With PBEsol, we obtain for Zr substituting for Pt in orthorhombic PtSi [Pnma] (25% Zr) a mean density of states in a window of roughly ±0.4 eV centred on E_F of 0.474 states/eV per atom. Calculations on the (110) surface of MgZnSe2 [I-42d] (6.2 Å film) with r2SCAN yield a valence band maximum below the vacuum level of 6.1 eV. Calculations on the In3AsS3(010) surface [Cm] (slab thickness = 10.1 Å) with HSE06 yield a valence band maximum below the vacuum level of 6.3 eV. With PBEsol, we obtain for SnGe2Si4C3 [Cm] a formation enthalpy of 0.3 eV atom⁻¹. With PBEsol, we obtain for Hf substituting for Ag in Ag2O3 [Fdd2] (1 in 12) an energy of substitution of -9.5 eV. With MVS, we obtain for the RhAgTe4(100) surface [P2/m] (slab thickness = 5.1 Å) a workfunction of 5.1 eV. Calculations on NaLaHf2O6 [Imm2] with DD-PBE0 yield a computed widest DOS gap near the Fermi level E_F of 6.302 eV and a computed HOMO-LUMO energy gap ΔE_HL of 6.302 eV. With r²SCAN+SOC, we obtain for a hafnium substitutional on niobium in Nb3In [Pm-3n] (1-in-24 replacement) an energy of substitution of -0.2 eV. Calculations on ScMnSi [P4/nmm] with MACE-MPA-0 (machine-learned potential) yield a formation enthalpy of -0.6 eV atom⁻¹. With MACE-MPA-0 (machine-learned potential), we obtain for Hf3ZrTi4Mn4Ru4 [P-43m] an average volume per atom of 15 Å³ per atom. With PBEsol+DMFT, we obtain for a neutral Ga-on-Al antisite in PdGa4Al [I4/mcm] (24-atom cell) a highest long-lived on-site d-electron moment in the paramagnetic (PM) phase of 0.000 Bohr magnetons and a max. d-shell μ_inst of 0.784 Bohr magnetons. Calculations on Hf4IrAs [P4/mcc] with PBEsol (remark: without LO-TO splitting) yield a top zone-centre optical mode of 241 cm-1. With PBEsol, we obtain for a neutral vacancy on the tellurium sublattice in a sheet of Mo2Se3Te (36-atom supercell, referenced to the pure elements) an energy of formation of 2.0 eV. With mBEEF, we obtain for the ScZr4In(010) surface [Cmmm] (slab thickness = 7.1 Å) a mean density of states in a window of roughly ±0.2 eV centred on E_F of 1.822 states/eV per atom. Calculations on the RuRh2Pd(11-20) surface [R-3m] (slab thickness = 8.0 Å) with HSE06 yield a computed E_g of 0.0 eV. With HSE06, we obtain for the Sc6Se5(110) surface [C2/m] (slab thickness = 10.8 Å) a workfunction of 3.0 eV.